Computed values

Task: estimate the HSE12s result for a (001) thin film of Ba2Sr2Zn (~13 Å thick, indexed on the ordered crystal's axes, outermost Sr replaced by Eu).
Answer: N(E) within ~0.2 eV of EF 0.968 states/eV per atom, spin polarisation near the Fermi level 31.52 % and largest on-site spin moment 7.328 μB

Q: What does HSEsol give for a (110) film of PtPdCu2 (about 8 Å thick, with Mg for the outermost Cu)?
A: The N(E) within ~0.2 eV of EF is 0.242 states/eV per atom.